Calculated properties

| Formula | Symmetry | System | Method | Remark | Result |
|---|---|---|---|---|---|
| MoF5I + HI → MoF4I2 + HF (gas-phase protonolysis) | - | - | transition-state theory with Eckart tunneling on PBE0-D3(BJ)//ωB97X-D3(BJ) | the same calculation in ωB97M-V missed its lab check on rates | log10 rate constant (cm3 molecule-1 s-1, 100 °C, high-P limit) -24.4; log10 rate constant (cm3 molecule-1 s-1, 200 °C, high-P limit) -22.1; log10 rate constant (cm3 molecule-1 s-1, 300 °C, high-P limit) -20.5; log10 rate constant (cm3 molecule-1 s-1, 400 °C, high-P limit) -19.4 |
| gaseous Co(CO)3 | - | name: tricarbonylcobalt | binary-encounter-Bethe (BEB) theory on G0W0 levels//ωB97X-D3(BJ) | not checked against measurements | total electron-impact ionization cross section at the peak 13.2 Å²; position of the maximum in the electron ionisation cross-section 100 eV |
| reaction HfHCpN* → HfHN* + (Cp)* on Hf/N-terminated HfN(100) | - | - | RPBE//rev-vdW-DF2 | DFT didn't follow the whole path | activation energy from the adsorbed reactant 1.65 eV |
| amorphous SiO2 on monolayer MoS2 | - | S atom (bonded to 3 Mo at 2.38 to 2.40 Å; 2.2 Å from the defect's centre; 1.6 Å into the monolayer MoS2 from the interface) at an S vacancy with added 2 F (charge 0; 0.8 Å into the monolayer MoS2 from the interface) in a stack | r2SCAN ΔSCF on HSE06+D3(BJ) geometries | atoms' shifts narrowly missed their lab check; one small model of the interface | S 2p core-level binding energy shift, referenced to the mean line inside monolayer MoS2 without the defect 0.06 eV |
| nickel silicide (NiSi2) | Fm-3m | chlorine atoms randomly occupying silicon lattice sites, 5.8 per 100 lattice sites, or 9% of the Si sites, atoms at rest, averaged over directions | LDA + Kubo-Greenwood on PBEsol geometries | many defects may have changed form on relaxing | residual electrical resistivity 115 μΩ·cm; ρ_res/c (c = defect concentration) 20 μΩ cm per % of sites |
| amorphous SiO2 with 4.1 OH per nm² | - | reaction O-H* + O-Sb(NMe2)2* → (O)2Sb(NMe2)* + HNMe2 (later ligand exchange; following O-H* + Sb(NMe2)3 → O-Sb(NMe2)2* + HNMe2; the grafted Sb is bonded to one O of the surface), 1.45 nm² cell | transition-state theory on ωB97M-V//r2SCAN+rVV10 | r2SCAN+rVV10 missed its lab check on barriers; may be largely strain; one patch of a glass that a learned potential made; the products lie above the transition state | log₁₀ of the first-order rate constant for barrier crossing at 100 °C, in s⁻¹ 9.4; log₁₀ of the first-order rate constant for barrier crossing at 200 °C, in s⁻¹ 10.0; log₁₀ of the first-order rate constant for barrier crossing at 300 °C, in s⁻¹ 10.4; log₁₀ of the first-order rate constant for barrier crossing at 400 °C, in s⁻¹ 10.7 |
| adsorbed BHCl on Rh(100) | - | - | rev-vdW-DF2 | some starts fell apart, so it may be short-lived | Bader charge on the adsorbate (net) -0.04 e; change in work function due to adsorption of one adsorbate per 1.16 nm² -0.06 eV; highest unscaled harmonic adsorbate frequency ω_max 2516 cm⁻¹ |
| Si0.5Ge0.5(100)-(2×1):Cl with one Cl per dimer atom | - | intact adsorbed pyridine, coverage 0.82 per nm² | r2SCAN on r2SCAN+rVV10 geometries | one random arrangement of the alloy; a bond of the surface opens | ΔE_vac (adsorbate-covered minus adsorbate-free surface) -1.48 eV |
| hydroxylated α-Al2O3(0001) slab bearing 15.3 bridging OH per square nanometer of surface | - | band of the antisymmetric Ru-C stretch of C bonded to O and Ru (mixed with the skeletal bend at Ru bonded to six C and O; rock of CH3 bonded to C; the lower in wavenumber of 2 such; one mode per cell) at the reacting site after the step Ru(dmbd)(CO)3 → Ru(dmbd)(CO)2* + CO (dmbd = 2,3-dimethylbutadiene), 1.4 nm² cell | r2SCAN+rVV10 | such values missed their lab check in r2SCAN+rVV10; the product may have lower forms | harmonic wavenumber 465 cm⁻¹ |
| isolated Ag_ad on Ru(0001) (biaxial tension, ε = 1.5%) | - | - | transition-state theory on PBEsol with r2SCAN+rVV10's prefactor | not checked against measurements; only a scale, as the barrier is under 3 kT | per-path rate constant for hopping in the lowest-barrier direction at 100 °C 9.4e+10 s⁻¹; per-path rate constant for hopping in the lowest-barrier direction at 250 °C 1.9e+11 s⁻¹; per-path rate constant for hopping in the lowest-barrier direction at 400 °C 2.9e+11 s⁻¹ |
| a-InZnO (In:Zn = 1:2) | - | defect-free | LAK ΔSCF on r2SCAN geometries | such values missed their lab check; a learned potential made the glass | change in the mean O 1s − In 3d binding-energy difference relative to crystalline In2O3, mean over 7 quenched samples -0.04 eV; lowest value over 7 quenched samples of the change in the mean O 1s less In 3d binding-energy difference relative to crystalline In2O3 -0.09 eV; change in the mean O 1s − In 3d binding-energy difference relative to crystalline In2O3, highest of 7 quenched samples 0.04 eV; sample-to-sample variation (1σ) of the shift in the average O 1s minus In 3d binding-energy separation for 7 quenched samples 0.05 eV; change in the mean O 1s − Zn 2p binding-energy difference relative to crystalline ZnO, mean over 7 quenched samples -0.52 eV; lowest value over 7 quenched samples of the change in the mean O 1s less Zn 2p binding-energy difference relative to crystalline ZnO -0.62 eV |
| Ge vacancy near the SiO2/Si0.75Ge0.25(110) interface (Si0.75Ge0.25 strained to Si) | - | 6.5 Å into the Si0.75Ge0.25 from interface 2, at a site bonded to 1 Ge + 3 Si | HISS | one site in one model; includes a wider rearrangement of the stack; the same calculation in HSE06 missed its lab check | thermodynamic charge transition level ε(0/-1) referenced to the Si0.75Ge0.25 valence band maximum 0.70 eV; thermodynamic charge transition level ε(-1/-2) referenced to the Si0.75Ge0.25 valence band maximum 1.12 eV |
| interstitial O near the interface of amorphous Al2O3 on β-Ga2O3(-201) | - | 3.1 Å into the amorphous Al2O3 from interface 1, bonded to 2 Al + 1 O at charge +2, bonded to 3 Al at charge -2 | TASK | one site in one model; its depth differs with its charge; the same calculation in HSE06 missed its lab check | (+1/0) CTL referenced to the VBM of β-Ga2O3 1.41 eV |
| tetragonal (P42/nmc) phase of Hf0.5Zr0.5O2 doped with Tm on 6.25% of cation sites, with 1.56% of the O sites vacant for charge compensation | - | stress-free, one quasi-random Hf15Zr15Tm2O63 cell | r2SCAN+rVV10 | - | ECN(Tm) 7.7; mean bond length at Tm sites 2.298 Å; ECN(Hf) 6.6; mean bond length at Hf sites 2.138 Å; ECN(Zr) 6.9; mean bond length at Zr sites 2.162 Å |
| a free film of brookite (Pbca) TiO2 | - | with water at a chemical potential of -1.0 eV from a free molecule's energy at 0 K, from bulk and surface energies alone | r2SCAN on r2SCAN+rVV10 geometries | the same calculation in r2SCAN+rVV10 missed its lab check; probably wrong, as the bulk phases come out in the wrong order | thickness above which it is more stable than the rutile (P42/mnm) phase (at that phase's density) 2.0 nm |
| C on O's site with added H near the interface of amorphous Al2O3 on amorphous InGa3Zn2O8 | - | 1.0 Å into the amorphous InGa3Zn2O8 from interface 1 | HSE06 | one site in one model; the passivant doesn't stay bonded at the defect | spin-only total magnetic moment of the supercell, charge state +4 1 μ_B; highest Hirshfeld atomic spin density, on C, q = +4 0.48 μ_B |
| vanadium nitride (V2N) | P-31m | Ga diffusion via vacancies, on V's site, paired with a vacancy of V, rich limits set by the pure elements or spontaneous vacancies, ignoring other compounds | optB86b-vdW on r2SCAN geometries | the same calculation in r2SCAN missed its lab check; diffusion in real samples may be far faster | V-rich activation energy for diffusion via equilibrium vacancies 5.24 eV; N-rich activation energy for diffusion via equilibrium vacancies 3.59 eV |
| bimolecular gas-phase exchange W(CH3)6 + GeH4 → WH(CH3)5 + GeH3CH3 | - | - | transition-state theory with Eckart tunneling on ωB97M-V//ωB97X-D3(BJ) | not checked against measurements | log10 of the ratio of reaction rate to collision rate at 100 °C in the high-pressure limit -17.8; log10 of the ratio of reaction rate to collision rate at 200 °C in the high-pressure limit -15.2; log10 of the ratio of reaction rate to collision rate at 300 °C in the high-pressure limit -13.5; log10 of the ratio of reaction rate to collision rate at 400 °C in the high-pressure limit -12.3 |
| (10-10)-oriented LaCl3 surface | - | reaction La(HCOO)* + Cl* + HCOOH(g) → La(HCOO)2* + HCl(g) at a top La atom (originally bonded to 8 Cl), 1.96 nm² cell | rev-vdW-DF2//r2SCAN+rVV10 | not checked against measurements | reaction energy of the ligand's uptake -0.06 eV |
| gaseous CoI3 | - | name: cobalt triiodide | G0W0@ωB97X-D3(BJ)//ωB97X-D3(BJ) | not checked against measurements | electron binding energy of occupied level 19, numbered downward from the highest with degenerate levels taken together 21.7 eV |
| pristine Mo(110) slab | - | band of the symmetric Mo-N stretch of N bonded to two C and two Mo (mixed with the motion of the slab's own bonds; one mode per cell) at the reacting site before the step NMe2* + H* → HNMe2 (earlier: HNMe2 dissociates at a bond to H), 1.1 nm² cell | PBEsol | such values missed their lab check in r2SCAN+rVV10 | harmonic wavenumber 320 cm⁻¹ |
| titanium silicide (TiSi2) | Cmcm | iodine trapped by the titanium vacancy, I next to 10 Si and 3 Ti, one Si atom moved from its own site to a site of Ti | r2SCAN | not checked against measurements; the lowest interstitial has a host atom off its site, which may take a high barrier to reach; the small cell strains the interstitial, raising its energy | E_b of interstitial I to the vacancy (no ZPE, E_b > 0 for attraction) 3.16 eV; vacancy trapping energy of interstitial iodine with zero-point correction (positive when trapping is favorable) 3.16 eV |
| MgO | Fm-3m | S on O's site, charge +1, spin 1/2, about D2h symmetry, nucleus: Mg with 5 O at 1.95 to 2.14 Å and 1 S at 2.31 Å, 2.31 Å from the atom with the most spin, mean of 2 alike | DD-PBE0 on HSE06 geometries | the isotropic part lacks core polarization | A_iso(²⁵Mg) 1.81 MHz; ²⁵Mg axial hyperfine parameter b (A∥ = a + 2b) -0.08 MHz |
| Si–O bond cleavage in Si(OH)F2-OSiH3 (a cluster model of SiO2) by F⁻ in aqueous solution | - | 4 further explicit waters, etchant at 1 mol/L, associative path | r2SCAN-D4/SMD//B3LYP-D4 | this method missed its lab check | G(INT4, adduct) − G(separated reactants) at 25 °C 21.4 kJ mol⁻¹; free-energy difference at 25 °C (fifth transition state, with Si–O cleavage, minus separated reactants) 22.7 kJ mol⁻¹; Gibbs free energy of the product complex relative to the separated reactants at 25 °C -13.5 kJ mol⁻¹ |